Relaxed structures from a DFT study of the etch step (*N)2(*NH)SiH + HF(g) → (*N)(*NH)SiHF + *NH (HF breaking the Si-N back bond (to *N)) on β-Si3N4(0001) with 6.0 Si-H and 6.0 NH per nm²

They can include metastable forms, forms that only their symmetry keeps from distorting, and reference structures, such as a clean host or a free molecule. Many lattices were held, and may come from another functional. Learned potentials proposed many of the starting structures, and made any amorphous part.

A slab (1 F, 37 H, 60 N and 45 Si atoms), relaxed in r2SCAN+rVV10 with the first 60 atoms held:
143
Lattice="13.1581 0 0 -6.5791 11.3953 0 0 0 22.5" pbc="T T F"
H 10.907 0.976 6
H 6.859 1.361 6
H 1.971 1.461 6
H 4.328 4.775 6
H 0.28 5.159 6
H 8.55 5.26 6
H -2.251 8.573 6
H 6.859 8.958 6
H 1.971 9.058 6
H 4.546 1.866 6.36
H -0.657 2.727 6.36
H 9.269 3.005 6.359
H -2.033 5.664 6.36
H 5.922 6.525 6.36
H 2.689 6.803 6.359
H 4.546 9.463 6.36
H -0.657 10.323 6.36
H -3.89 10.602 6.359
N 8.772 0 7.197
Si 10.487 0.212 7.197
Si 7.731 1.379 7.197
Si 1.52 2.207 7.197
N -0.203 2.392 7.197
N 4.609 2.426 7.197
N 8.752 2.779 7.197
N 2.193 3.798 7.197
Si 3.908 4.011 7.197
Si 1.152 5.177 7.197
Si 8.099 6.006 7.197
N -1.97 6.225 7.197
N 6.376 6.191 7.197
N 2.173 6.577 7.197
N -4.386 7.597 7.197
Si -2.672 7.809 7.197
Si 7.731 8.975 7.197
Si 1.52 9.804 7.197
N -0.203 9.989 7.197
N 4.609 10.023 7.197
N -4.406 10.375 7.197
N 4.386 0 8.649
N 10.985 1.02 8.649
N 1.97 1.372 8.649
N 6.783 1.406 8.649
Si 5.059 1.591 8.649
Si -1.152 2.42 8.649
Si 9.251 3.586 8.649
N -2.193 3.799 8.649
N 4.406 4.818 8.649
N 0.203 5.205 8.649
N 8.549 5.171 8.649
Si -1.52 5.389 8.649
Si 5.427 6.218 8.649
Si 2.672 7.384 8.649
N 4.386 7.597 8.649
N -2.173 8.617 8.649
N 1.97 8.969 8.649
N 6.782 9.003 8.649
Si 5.059 9.188 8.649
Si -1.152 10.017 8.649
Si -3.908 11.183 8.649
Si 10.483 0.198 10.088
Si 7.743 1.381 10.088
Si 1.506 2.191 10.137
N -0.219 2.396 10.091
N 4.624 2.416 10.1
N 8.761 2.786 10.098
Si 3.91 3.992 10.087
Si 1.166 5.176 10.086
Si 8.095 6.011 10.092
N -1.956 6.21 10.105
N 6.365 6.191 10.098
N 2.181 6.586 10.102
N -4.382 7.598 10.108
Si -2.666 7.799 10.096
Si 7.745 8.99 10.093
Si 1.502 9.808 10.091
N -0.224 9.989 10.105
N 4.616 10.008 10.102
N -4.402 10.4 10.111
N 2.19 11.389 10.1
N 2.197 3.795 10.155
N 10.948 1.018 11.522
N 6.798 1.378 11.524
N 4.392 4.832 11.521
N 0.215 5.163 11.528
N 8.563 5.178 11.527
N -2.188 8.611 11.536
N 1.976 8.986 11.53
N 6.79 8.96 11.526
N 1.951 1.416 11.594
Si 5.086 1.579 11.555
Si -1.155 2.385 11.55
Si 9.245 3.589 11.563
Si -1.514 5.373 11.565
Si 5.43 6.224 11.558
Si 2.667 7.409 11.554
Si 5.082 9.193 11.565
Si -1.172 10.006 11.571
Si -3.941 11.235 11.587
N 4.377 0.006 11.682
N 10.967 3.785 11.674
N 4.386 7.601 11.679
N -0.157 2.325 12.924
N 4.678 2.501 12.946
N 8.697 2.736 12.948
N 6.433 6.153 12.949
N 2.121 6.54 12.937
N 4.612 10.092 12.948
N -4.461 10.306 12.942
Si 10.474 0.254 13.002
Si 7.699 1.342 13.004
Si 4.014 4.054 12.987
Si 1.09 5.187 12.99
Si 8.142 5.977 13.003
N -1.96 6.279 12.953
Si -2.68 7.842 13.008
Si 7.705 8.922 12.998
Si 1.555 9.795 13.005
N -0.15 9.962 12.952
N 8.776 7.573 13.154
N 2.193 11.389 13.15
Si 1.51 2.055 13.283
N 2.245 3.806 13.317
H 4.415 1.902 13.722
H -0.656 2.578 13.77
H 9.214 2.959 13.79
H -2.064 5.709 13.785
H 5.999 6.541 13.778
H 2.587 6.812 13.793
H 4.614 9.557 13.807
H -0.603 10.292 13.796
H -4.041 10.607 13.811
H 2.545 1.168 13.881
H 10.938 1.038 14.164
H 6.787 1.351 14.166
H 4.41 4.842 14.171
H 0.236 5.15 14.187
H 8.581 5.172 14.162
H -2.211 8.62 14.174
H 6.783 8.926 14.157
H 2.001 8.986 14.162
H 2.222 3.841 14.347
F 1.106 2.348 14.959

A slab (1 F, 37 H, 60 N and 45 Si atoms), relaxed in r2SCAN+rVV10 with the first 60 atoms held:
143
Lattice="13.1581 0 0 -6.5791 11.3953 0 0 0 22.5" pbc="T T F"
H 10.907 0.976 6
H 6.859 1.361 6
H 1.971 1.461 6
H 4.328 4.775 6
H 0.28 5.159 6
H 8.55 5.26 6
H -2.251 8.573 6
H 6.859 8.958 6
H 1.971 9.058 6
H 4.546 1.866 6.36
H -0.657 2.727 6.36
H 9.269 3.005 6.359
H -2.033 5.664 6.36
H 5.922 6.525 6.36
H 2.689 6.803 6.359
H 4.546 9.463 6.36
H -0.657 10.323 6.36
H -3.89 10.602 6.359
N 8.772 0 7.197
Si 10.487 0.212 7.197
Si 7.731 1.379 7.197
Si 1.52 2.207 7.197
N -0.203 2.392 7.197
N 4.609 2.426 7.197
N 8.752 2.779 7.197
N 2.193 3.798 7.197
Si 3.908 4.011 7.197
Si 1.152 5.177 7.197
Si 8.099 6.006 7.197
N -1.97 6.225 7.197
N 6.376 6.191 7.197
N 2.173 6.577 7.197
N -4.386 7.597 7.197
Si -2.672 7.809 7.197
Si 7.731 8.975 7.197
Si 1.52 9.804 7.197
N -0.203 9.989 7.197
N 4.609 10.023 7.197
N -4.406 10.375 7.197
N 4.386 0 8.649
N 10.985 1.02 8.649
N 1.97 1.372 8.649
N 6.783 1.406 8.649
Si 5.059 1.591 8.649
Si -1.152 2.42 8.649
Si 9.251 3.586 8.649
N -2.193 3.799 8.649
N 4.406 4.818 8.649
N 0.203 5.205 8.649
N 8.549 5.171 8.649
Si -1.52 5.389 8.649
Si 5.427 6.218 8.649
Si 2.672 7.384 8.649
N 4.386 7.597 8.649
N -2.173 8.617 8.649
N 1.97 8.969 8.649
N 6.782 9.003 8.649
Si 5.059 9.188 8.649
Si -1.152 10.017 8.649
Si -3.908 11.183 8.649
N 8.777 0.016 10.105
Si 10.495 0.208 10.095
Si 7.739 1.395 10.093
Si 1.484 2.179 10.139
N -0.231 2.416 10.1
N 4.601 2.406 10.1
N 8.757 2.8 10.103
Si 3.905 3.998 10.11
Si 1.162 5.174 10.11
Si 8.087 6.009 10.091
N -1.957 6.217 10.101
N 6.363 6.2 10.097
N 2.189 6.58 10.098
N 8.773 7.59 10.118
Si -2.668 7.799 10.091
Si 7.739 8.971 10.09
Si 1.518 9.825 10.082
N -0.208 9.996 10.091
N 4.621 10.017 10.101
N -4.351 10.33 10.068
N 2.19 3.767 10.177
N 10.977 1.035 11.535
N 6.789 1.413 11.53
Si -1.196 2.46 11.542
N 4.408 4.818 11.549
N 8.544 5.196 11.534
Si 2.661 7.429 11.547
N -2.173 8.613 11.528
N 1.988 9.013 11.511
N 6.805 9.034 11.546
Si -3.858 11.114 11.523
N 1.808 1.193 11.554
Si 5.075 1.592 11.559
Si 9.226 3.618 11.564
N 0.228 5.211 11.553
Si -1.488 5.406 11.567
Si 5.423 6.219 11.559
Si 5.073 9.196 11.569
Si -1.133 9.993 11.556
N -2.167 11.389 11.649
N 10.941 3.834 11.663
N 4.389 7.603 11.655
N -0.15 2.535 12.903
N 4.539 2.454 12.933
N 6.446 6.226 12.935
N 2.085 6.646 12.944
N -0.131 9.963 12.943
N 4.509 10.061 12.931
N -4.315 10.267 12.94
Si 10.462 0.261 13.003
Si 7.691 1.37 13.008
N 8.695 2.76 12.951
Si 8.141 6.005 13.007
N -1.965 6.291 12.956
Si -2.663 7.847 13.002
Si 7.73 8.942 13.012
Si 1.58 9.806 12.998
N 8.759 0.026 13.146
Si 1.025 1.314 13.08
Si 3.998 4.073 13.057
Si 1.125 5.232 13.051
N -4.363 7.593 13.164
N 2.322 4.068 13.426
F 0.124 0.109 13.653
H 4.339 1.852 13.723
H -0.666 2.749 13.75
H 2.693 6.78 13.744
H -3.613 10.297 13.67
H 9.194 3.003 13.798
H -2.015 5.732 13.798
H 5.98 6.52 13.784
H 4.594 9.559 13.806
H -0.583 10.296 13.786
H 2.043 3.299 14.018
H 10.93 1.044 14.165
H 6.769 1.391 14.164
H 1.958 1.514 14.208
H 4.696 4.77 14.161
H 0.163 5.227 14.175
H 8.563 5.194 14.169
H -2.19 8.64 14.16
H 2.017 9.024 14.17
H 6.818 8.973 14.171

A slab (1 F, 37 H, 60 N and 45 Si atoms), relaxed in r2SCAN+rVV10 with the first 60 atoms held:
143
Lattice="13.1581 0 0 -6.5791 11.3953 0 0 0 22.5" pbc="T T F"
H 10.907 0.976 6
H 6.859 1.361 6
H 1.971 1.461 6
H 4.328 4.775 6
H 0.28 5.159 6
H 8.55 5.26 6
H -2.251 8.573 6
H 6.859 8.958 6
H 1.971 9.058 6
H 4.546 1.866 6.36
H -0.657 2.727 6.36
H 9.269 3.005 6.359
H -2.033 5.664 6.36
H 5.922 6.525 6.36
H 2.689 6.803 6.359
H 4.546 9.463 6.36
H -0.657 10.323 6.36
H -3.89 10.602 6.359
N 8.772 0 7.197
Si 10.487 0.212 7.197
Si 7.731 1.379 7.197
Si 1.52 2.207 7.197
N -0.203 2.392 7.197
N 4.609 2.426 7.197
N 8.752 2.779 7.197
N 2.193 3.798 7.197
Si 3.908 4.011 7.197
Si 1.152 5.177 7.197
Si 8.099 6.006 7.197
N -1.97 6.225 7.197
N 6.376 6.191 7.197
N 2.173 6.577 7.197
N -4.386 7.597 7.197
Si -2.672 7.809 7.197
Si 7.731 8.975 7.197
Si 1.52 9.804 7.197
N -0.203 9.989 7.197
N 4.609 10.023 7.197
N -4.406 10.375 7.197
N 4.386 0 8.649
N 10.985 1.02 8.649
N 1.97 1.372 8.649
N 6.783 1.406 8.649
Si 5.059 1.591 8.649
Si -1.152 2.42 8.649
Si 9.251 3.586 8.649
N -2.193 3.799 8.649
N 4.406 4.818 8.649
N 0.203 5.205 8.649
N 8.549 5.171 8.649
Si -1.52 5.389 8.649
Si 5.427 6.218 8.649
Si 2.672 7.384 8.649
N 4.386 7.597 8.649
N -2.173 8.617 8.649
N 1.97 8.969 8.649
N 6.782 9.003 8.649
Si 5.059 9.188 8.649
Si -1.152 10.017 8.649
Si -3.908 11.183 8.649
N 8.77 0 10.107
Si 10.487 0.204 10.094
Si 7.737 1.385 10.094
Si 1.511 2.214 10.09
N -0.216 2.393 10.103
N 4.615 2.409 10.105
N 8.757 2.791 10.102
N 2.195 3.799 10.107
Si 3.911 3.999 10.093
Si 1.163 5.185 10.093
Si 8.091 6.009 10.092
N -1.96 6.212 10.105
N 6.364 6.192 10.101
N 2.182 6.59 10.103
N -4.385 7.597 10.108
Si -2.669 7.797 10.093
Si 7.74 8.981 10.089
Si 1.509 9.809 10.094
N -0.221 9.989 10.105
N 4.616 10.012 10.103
N -4.4 10.389 10.107
N 10.956 1.028 11.529
N 1.991 1.396 11.525
N 6.785 1.38 11.532
N 4.391 4.822 11.529
N 0.216 5.183 11.531
N 8.568 5.187 11.529
N -2.2 8.62 11.535
N 1.987 8.99 11.531
N 6.791 8.979 11.524
Si 5.07 1.587 11.572
Si -1.156 2.401 11.571
Si 9.245 3.597 11.566
Si -1.498 5.382 11.566
Si 5.422 6.206 11.564
Si 2.667 7.402 11.567
Si 5.074 9.191 11.568
Si -1.16 10.001 11.571
Si -3.93 11.201 11.574
N -2.19 3.795 11.679
N 4.389 7.598 11.678
N -2.205 11.387 11.701
N -0.13 2.346 12.948
N 8.693 2.742 12.949
N 6.444 6.168 12.945
N 4.62 10.1 12.95
Si 10.476 0.259 13.007
Si 7.699 1.345 13.004
Si 1.579 2.214 12.998
N 4.604 2.495 12.952
Si 3.903 4.06 13.004
Si 1.123 5.156 13.007
Si 8.148 5.988 13.003
N -1.958 6.282 12.955
N 2.118 6.55 12.951
Si -2.666 7.837 13.005
Si 7.692 8.907 12.994
Si 1.567 9.792 13.007
N -0.142 9.955 12.952
N -4.525 10.368 12.991
N 2.2 3.814 13.145
N -4.369 7.591 13.147
N 8.773 0 13.15
H 4.558 1.946 13.801
H -0.601 2.523 13.828
H 9.205 2.968 13.793
H -1.985 5.731 13.804
H 5.985 6.471 13.795
H 2.607 6.801 13.802
H 4.69 9.597 13.826
H -0.593 10.279 13.799
H -3.855 10.441 13.753
H 2.061 1.425 14.146
H 6.763 8.884 14.14
H 10.937 1.054 14.163
H 6.784 1.357 14.166
H 4.376 4.844 14.165
H 0.213 5.166 14.171
H 8.591 5.193 14.167
H -2.21 8.638 14.164
H 2.009 8.995 14.17
H -5.873 11.188 14.319
F -6.348 11.326 15.119

A slab (1 F, 37 H, 60 N and 45 Si atoms), relaxed in r2SCAN+rVV10 with the first 60 atoms held:
143
Lattice="13.1581 0 0 -6.5791 11.3953 0 0 0 22.5" pbc="T T F"
H 10.907 0.976 6
H 6.859 1.361 6
H 1.971 1.461 6
H 4.328 4.775 6
H 0.28 5.159 6
H 8.55 5.26 6
H -2.251 8.573 6
H 6.859 8.958 6
H 1.971 9.058 6
H 4.546 1.866 6.36
H -0.657 2.727 6.36
H 9.269 3.005 6.359
H -2.033 5.664 6.36
H 5.922 6.525 6.36
H 2.689 6.803 6.359
H 4.546 9.463 6.36
H -0.657 10.323 6.36
H -3.89 10.602 6.359
N 8.772 0 7.197
Si 10.487 0.212 7.197
Si 7.731 1.379 7.197
Si 1.52 2.207 7.197
N -0.203 2.392 7.197
N 4.609 2.426 7.197
N 8.752 2.779 7.197
N 2.193 3.798 7.197
Si 3.908 4.011 7.197
Si 1.152 5.177 7.197
Si 8.099 6.006 7.197
N -1.97 6.225 7.197
N 6.376 6.191 7.197
N 2.173 6.577 7.197
N -4.386 7.597 7.197
Si -2.672 7.809 7.197
Si 7.731 8.975 7.197
Si 1.52 9.804 7.197
N -0.203 9.989 7.197
N 4.609 10.023 7.197
N -4.406 10.375 7.197
N 4.386 0 8.649
N 10.985 1.02 8.649
N 1.97 1.372 8.649
N 6.783 1.406 8.649
Si 5.059 1.591 8.649
Si -1.152 2.42 8.649
Si 9.251 3.586 8.649
N -2.193 3.799 8.649
N 4.406 4.818 8.649
N 0.203 5.205 8.649
N 8.549 5.171 8.649
Si -1.52 5.389 8.649
Si 5.427 6.218 8.649
Si 2.672 7.384 8.649
N 4.386 7.597 8.649
N -2.173 8.617 8.649
N 1.97 8.969 8.649
N 6.782 9.003 8.649
Si 5.059 9.188 8.649
Si -1.152 10.017 8.649
Si -3.908 11.183 8.649
N 8.772 0 10.109
Si 10.488 0.201 10.094
Si 7.74 1.385 10.094
Si 1.508 2.211 10.092
N -0.218 2.392 10.103
N 4.616 2.413 10.103
N 8.76 2.791 10.103
N 2.193 3.798 10.121
Si 3.91 3.999 10.092
Si 1.161 5.186 10.092
Si 8.089 6.01 10.094
N -1.962 6.212 10.103
N 6.361 6.189 10.103
N 2.182 6.589 10.103
N -4.386 7.597 10.108
Si -2.67 7.799 10.094
Si 7.739 8.982 10.094
Si 1.509 9.808 10.094
N -0.218 9.989 10.103
N 4.617 10.011 10.103
N -4.399 10.389 10.103
N 10.963 1.021 11.533
N 1.988 1.393 11.53
N 6.793 1.386 11.532
N 4.379 4.823 11.53
N 0.212 5.18 11.529
N 8.562 5.189 11.532
N -2.196 8.619 11.532
N 1.982 8.987 11.532
N 6.792 8.982 11.532
Si 5.078 1.588 11.567
Si -1.163 2.405 11.567
Si 9.241 3.601 11.568
Si -1.506 5.388 11.567
Si 5.419 6.207 11.567
Si 2.665 7.402 11.567
Si 5.078 9.189 11.568
Si -1.16 10.001 11.568
Si -3.913 11.196 11.567
N 4.387 0 11.678
N 10.964 3.798 11.678
N 4.387 7.598 11.679
N -0.143 2.366 12.948
N 4.601 2.491 12.948
N 6.434 6.16 12.95
N -1.973 6.29 12.95
N 2.122 6.538 12.948
Si 10.475 0.253 13.008
Si 7.701 1.348 13.007
Si 1.556 2.18 13.005
N 8.697 2.742 12.951
Si 3.913 4.056 13.004
Si 1.109 5.161 13.004
Si 8.14 5.995 13.007
Si -2.683 7.85 13.007
Si 7.701 8.945 13.007
Si 1.561 9.793 13.008
N -0.145 9.959 12.951
N 4.606 10.089 12.951
N -4.461 10.34 12.95
N 8.772 -0.001 13.155
N 2.193 3.799 13.214
N -4.386 7.597 13.155
H 4.577 1.95 13.805
H -0.599 2.66 13.805
H 9.193 2.985 13.8
H -2.011 5.739 13.799
H 5.977 6.469 13.799
H 2.603 6.786 13.804
H 4.57 9.538 13.8
H -0.603 10.265 13.801
H -3.966 10.582 13.8
H 10.947 1.04 14.167
H 2.006 1.388 14.165
H 6.784 1.363 14.167
H 4.374 4.842 14.165
H 0.198 5.167 14.164
H 8.585 5.194 14.167
H -2.211 8.636 14.167
H 2.006 8.991 14.167
H 6.785 8.961 14.167
H 2.188 3.806 14.969
F 2.183 3.814 15.925

A slab (1 F, 37 H, 60 N and 45 Si atoms), relaxed in r2SCAN+rVV10 with the first 60 atoms held:
143
Lattice="13.1581 0 0 -6.5791 11.3953 0 0 0 22.5" pbc="T T F"
H 10.907 0.976 6
H 6.859 1.361 6
H 1.971 1.461 6
H 4.328 4.775 6
H 0.28 5.159 6
H 8.55 5.26 6
H -2.251 8.573 6
H 6.859 8.958 6
H 1.971 9.058 6
H 4.546 1.866 6.36
H -0.657 2.727 6.36
H 9.269 3.005 6.359
H -2.033 5.664 6.36
H 5.922 6.525 6.36
H 2.689 6.803 6.359
H 4.546 9.463 6.36
H -0.657 10.323 6.36
H -3.89 10.602 6.359
N 8.772 0 7.197
Si 10.487 0.212 7.197
Si 7.731 1.379 7.197
Si 1.52 2.207 7.197
N -0.203 2.392 7.197
N 4.609 2.426 7.197
N 8.752 2.779 7.197
N 2.193 3.798 7.197
Si 3.908 4.011 7.197
Si 1.152 5.177 7.197
Si 8.099 6.006 7.197
N -1.97 6.225 7.197
N 6.376 6.191 7.197
N 2.173 6.577 7.197
N -4.386 7.597 7.197
Si -2.672 7.809 7.197
Si 7.731 8.975 7.197
Si 1.52 9.804 7.197
N -0.203 9.989 7.197
N 4.609 10.023 7.197
N -4.406 10.375 7.197
N 4.386 0 8.649
N 10.985 1.02 8.649
N 1.97 1.372 8.649
N 6.783 1.406 8.649
Si 5.059 1.591 8.649
Si -1.152 2.42 8.649
Si 9.251 3.586 8.649
N -2.193 3.799 8.649
N 4.406 4.818 8.649
N 0.203 5.205 8.649
N 8.549 5.171 8.649
Si -1.52 5.389 8.649
Si 5.427 6.218 8.649
Si 2.672 7.384 8.649
N 4.386 7.597 8.649
N -2.173 8.617 8.649
N 1.97 8.969 8.649
N 6.782 9.003 8.649
Si 5.059 9.188 8.649
Si -1.152 10.017 8.649
Si -3.908 11.183 8.649
Si 10.487 0.199 10.093
Si 7.74 1.386 10.093
Si 1.514 2.212 10.096
N -0.215 2.386 10.103
N 4.614 2.415 10.105
N 8.76 2.79 10.101
N 2.195 3.799 10.105
Si 3.909 4.005 10.091
Si 1.161 5.184 10.091
Si 8.089 6.012 10.093
N -1.961 6.212 10.102
N 6.36 6.19 10.103
N 2.183 6.589 10.103
N -4.384 7.597 10.108
Si -2.668 7.799 10.095
Si 7.74 8.982 10.094
Si 1.507 9.804 10.097
N -0.217 9.989 10.1
N 4.617 10.009 10.105
N -4.404 10.39 10.1
N 2.191 11.393 10.114
N 10.96 1.019 11.532
N 2.007 1.399 11.54
N 6.796 1.399 11.542
N 4.38 4.823 11.533
N 0.214 5.177 11.529
N 8.558 5.189 11.531
N -2.188 8.615 11.534
N 1.971 8.981 11.541
N 6.8 8.985 11.537
N 4.386 -0.001 11.634
Si 5.079 1.576 11.555
Si -1.168 2.406 11.561
Si 9.244 3.606 11.561
Si -1.501 5.389 11.565
Si 5.418 6.205 11.569
Si 2.665 7.398 11.57
Si 5.086 9.186 11.568
Si -1.161 10.002 11.565
Si -3.913 11.192 11.564
N -2.194 3.8 11.668
N 4.388 7.598 11.681
N -0.16 2.365 12.944
N 8.708 2.743 12.947
N -1.971 6.286 12.949
N 2.13 6.519 12.947
Si 10.487 0.245 13.007
Si 7.733 1.337 13.002
Si 1.537 2.174 13.019
N 4.651 2.459 13.017
Si 3.885 4.038 12.999
Si 1.129 5.127 12.997
Si 8.145 6.001 13.005
N 6.435 6.153 12.953
Si -2.674 7.851 13.014
Si 7.718 8.959 13.011
Si 1.542 9.79 13.014
N -0.157 9.997 12.955
N 4.617 10.085 12.953
N -4.437 10.344 12.954
N 2.198 3.77 13.133
N -4.381 7.599 13.155
N 2.205 11.383 13.16
H 5.511 2.58 13.555
H -0.631 2.612 13.806
H 9.215 2.982 13.791
H -1.995 5.738 13.801
H 5.989 6.513 13.789
H 2.593 6.788 13.807
H 4.58 9.533 13.801
H -0.624 10.381 13.774
H -3.896 10.586 13.782
H 4.291 1.171 14.092
H 10.951 1.034 14.168
H 1.943 1.385 14.191
H 6.825 1.382 14.171
H 4.395 4.79 14.163
H 0.226 5.135 14.167
H 8.59 5.194 14.163
H -2.198 8.629 14.173
H 1.986 8.984 14.172
H 6.796 8.968 14.168
F 4.283 0.403 14.684

A slab (1 F, 37 H, 60 N and 45 Si atoms), relaxed in r2SCAN+rVV10 with the first 60 atoms held:
143
Lattice="13.1581 0 0 -6.5791 11.3953 0 0 0 22.5" pbc="T T F"
H 10.907 0.976 6
H 6.859 1.361 6
H 1.971 1.461 6
H 4.328 4.775 6
H 0.28 5.159 6
H 8.55 5.26 6
H -2.251 8.573 6
H 6.859 8.958 6
H 1.971 9.058 6
H 4.546 1.866 6.36
H -0.657 2.727 6.36
H 9.269 3.005 6.359
H -2.033 5.664 6.36
H 5.922 6.525 6.36
H 2.689 6.803 6.359
H 4.546 9.463 6.36
H -0.657 10.323 6.36
H -3.89 10.602 6.359
N 8.772 0 7.197
Si 10.487 0.212 7.197
Si 7.731 1.379 7.197
Si 1.52 2.207 7.197
N -0.203 2.392 7.197
N 4.609 2.426 7.197
N 8.752 2.779 7.197
N 2.193 3.798 7.197
Si 3.908 4.011 7.197
Si 1.152 5.177 7.197
Si 8.099 6.006 7.197
N -1.97 6.225 7.197
N 6.376 6.191 7.197
N 2.173 6.577 7.197
N -4.386 7.597 7.197
Si -2.672 7.809 7.197
Si 7.731 8.975 7.197
Si 1.52 9.804 7.197
N -0.203 9.989 7.197
N 4.609 10.023 7.197
N -4.406 10.375 7.197
N 4.386 0 8.649
N 10.985 1.02 8.649
N 1.97 1.372 8.649
N 6.783 1.406 8.649
Si 5.059 1.591 8.649
Si -1.152 2.42 8.649
Si 9.251 3.586 8.649
N -2.193 3.799 8.649
N 4.406 4.818 8.649
N 0.203 5.205 8.649
N 8.549 5.171 8.649
Si -1.52 5.389 8.649
Si 5.427 6.218 8.649
Si 2.672 7.384 8.649
N 4.386 7.597 8.649
N -2.173 8.617 8.649
N 1.97 8.969 8.649
N 6.782 9.003 8.649
Si 5.059 9.188 8.649
Si -1.152 10.017 8.649
Si -3.908 11.183 8.649
N 8.779 0.011 10.116
Si 10.498 0.209 10.103
Si 7.739 1.392 10.094
Si 1.511 2.208 10.09
N -0.213 2.394 10.115
N 4.632 2.423 10.098
N 8.765 2.79 10.102
N 2.192 3.796 10.136
Si 3.909 3.999 10.098
Si 1.161 5.185 10.097
Si 8.084 6 10.097
N -1.964 6.213 10.098
N 6.352 6.169 10.111
N 2.181 6.591 10.101
N 8.768 7.584 10.107
Si -2.675 7.797 10.091
Si 7.738 8.969 10.09
Si 1.514 9.819 10.088
N -0.213 9.989 10.101
N 4.621 10.014 10.104
N -4.393 10.364 10.093
N 2.047 1.345 11.447
N 6.792 1.404 11.538
N 0.21 5.206 11.537
N 8.563 5.179 11.533
Si 2.674 7.423 11.548
N -2.201 8.617 11.531
N 1.992 9.003 11.523
N 6.792 8.961 11.528
N 10.988 1.022 11.554
Si 5.076 1.585 11.558
Si -1.13 2.411 11.592
Si 9.255 3.598 11.564
N 4.342 4.818 11.558
Si -1.513 5.393 11.563
Si 5.407 6.19 11.576
Si 5.085 9.184 11.563
Si -1.154 9.991 11.569
Si -3.894 11.159 11.555
N -2.183 3.797 11.66
N 4.392 7.596 11.67
N -2.173 11.385 11.677
H 2.52 1.974 12.087
N 4.506 2.467 12.925
N -1.991 6.289 12.944
N 2.13 6.601 12.945
N 4.602 10.077 12.95
N -4.445 10.315 12.939
Si 10.463 0.235 13.006
Si 7.702 1.356 13.01
N 8.717 2.737 12.95
Si 3.844 4.046 13.032
Si 1.092 5.261 13.017
Si 8.137 5.985 13.005
N 6.429 6.14 12.954
Si -2.695 7.854 13.009
Si 7.703 8.942 13.004
Si 1.561 9.789 13.004
N -0.142 9.935 12.954
N -0.26 2.382 13.104
N 8.762 7.586 13.152
N 2.183 11.394 13.151
N 2.117 3.88 13.301
H 4.317 1.861 13.716
H -1.003 2.263 13.795
H 9.185 3.008 13.806
H -2.033 5.733 13.789
H 5.972 6.432 13.81
H 2.657 6.816 13.782
H 4.556 9.518 13.793
H -0.607 10.24 13.801
H -4.219 10.782 13.808
Si 1.15 2.665 14.018
H 10.91 0.989 14.202
H 6.782 1.385 14.168
H 4.378 4.809 14.181
H 8.581 5.186 14.168
H 0.16 5.31 14.163
H -2.216 8.624 14.174
H 2.021 9 14.167
H 6.789 8.98 14.168
F 2.106 1.405 14.337
H 0.667 3.014 15.37
